First-principles data

Calculations on a surface Mo atom (bonded to H, O and 10 Mo; 1.1 Å below the adsorbate-free surface's top heavy atom) beside intact adsorbed SiH3(NiPr2) on Mo(110)-(2×1)-O (θ = 1/2, 3-fold hollow sites) (0.89 nm⁻² coverage) with r2SCAN ΔSCF on r2SCAN+rVV10 geometries (remark: its lab check passed, but had no case like this; at best metastable, as a reacted form is lower) yield a core-level Mo 3d5/2 binding energy (from the Fermi level, calibrated to one measured line) of 228.03 eV, a core-level Mo 3d5/2 binding-energy shift (relative to the substrate's own line) of 0.13 eV, an initial-state part of the Mo 3d5/2 shift (relative to the substrate's own line) of 0.26 eV and a final-state (screening) part of the Mo 3d5/2 shift (relative to the substrate's own line) of -0.13 eV.
With PBEsol ΔSCF on r2SCAN+rVV10 geometries, we obtain for a Mo atom (in Cl4Mo; bonded to 4 Cl, and to 2 Ru and Al of the surface) of reacted MoCl5 (split into Cl4Mo (on Al and Ru) and Cl (on Al and Ru)) on clean RuAl(110) (1.00 nm⁻² coverage) (remark: its lab check passed, but had no case like this; its calibration, in a metal, may not carry over; other products may be lower; about the mean of a spin-split line; less sure for a transition metal in a compound) a core-level Mo 3d5/2 binding energy (from the Fermi level, calibrated to one measured line) of 228.30 eV.
Calculations on a Mo atom (bonded to 14 Mo at 2.71 to 3.17 Å; 4.4 Å into the electrode from the electrode's outer plane) in a stack of amorphous Al2O3 layer contacted on both sides by Mo(110) with LAK ΔSCF on r2SCAN geometries (remark: atoms' shifts narrowly missed their lab check; one small model of the interface; the stack has a lower, rebuilt form) yield a core-level Mo 3d5/2 binding energy (from the Fermi level, calibrated to one measured line) of 228.13 eV and a core-level Mo 3d binding-energy shift (relative to the mean line inside the electrode) of 0.00 eV.
Calculations on a Mo atom (in C6H18MoN3; bonded to 3 N, and to 3 O of the surface) of reacted Mo(NMe2)4 (split into C6H18MoN3 (on O) and C2H6N (on Si)) on dried amorphous SiO2, with strained, exposed Si and 1.4 free OH per nm² (coverage 0.69 per nm²) with PBEsol ΔSCF on r2SCAN+rVV10 geometries (remark: its lab check passed, but had no case like this; one small patch, and a learned potential made the glass; the surface is metastable, as it has a lower form; its calibration, in a metal, may not carry over; other products may be lower; less sure for a transition metal in a compound) yield a core-level Mo 3d5/2 binding energy (from the vacuum level of the adsorbate-free surface, calibrated to one measured line) of 233.98 eV.
Calculations on a Mo atom (in Cl4Mo; bonded to 4 Cl, and to O of the surface) of the adsorbed product of the step O-H* + MoCl5 → O-MoCl4* + HCl on α-Al2O3 (0001) (hydroxylated, bridging OH: 15.3 nm⁻²) (0.73 nm⁻² coverage) with PBEsol ΔSCF on r2SCAN+rVV10 geometries (remark: its lab check passed, but had no case like this; its calibration, in a metal, may not carry over; the product may have lower forms; less sure, as electrons probably drifted into a level that the hole pulls down; about the mean of a spin-split line; functionals disagree widely; less sure for a transition metal in a compound) yield a core-level Mo 3d5/2 binding energy (from the vacuum level of the adsorbate-free surface, calibrated to one measured line) of 235.47 eV.
With HSE06 ΔSCF on HSE06+D3(BJ) geometries, we obtain for the mean line of the regular Mo atoms inside the monolayer MoS2 in a stack of monolayer MoS2 capped with amorphous Al2O3 (remark: one small model of the interface) a core-level Mo 3d5/2 binding energy (from the valence band maximum of monolayer MoS2, calibrated to one measured line) of 228.38 eV.
Calculations on a Mo atom (bonded to 2 O and 2 Cl, and to F of the surface) of intact adsorbed MoO2Cl2 on monoclinic HfO2(-111) fluorinated to 18.3 F atoms/nm² (0.76 nm⁻² coverage) with PBEsol ΔSCF on r2SCAN+rVV10 geometries (remark: its lab check passed, but had no case like this; the surface is metastable, as it has a lower form; its calibration, in a metal, may not carry over; a bond of the surface opens; less sure, as electrons probably drifted into a level that the hole pulls down; functionals disagree widely; less sure for a transition metal in a compound) yield a core-level Mo 3d5/2 binding energy (from the vacuum level of the adsorbate-free surface, calibrated to one measured line) of 239.24 eV.
With PBEsol ΔSCF on r2SCAN+rVV10 geometries, we obtain for a Mo atom (in C12H10Mo; bonded to 10 C, and to 2 Ru of the surface) of reacted Mo(C6H6)2 (split into C12H10Mo (on Ru) and 2 × H (on Ru)) on bare Ru(0001) (coverage 0.99 per nm²) (remark: its lab check passed, but had no case like this; its calibration, in a metal, may not carry over; other products may be lower; less sure for a transition metal in a compound) a core-level Mo 3d5/2 binding energy (from the Fermi level, calibrated to one measured line) of 227.97 eV.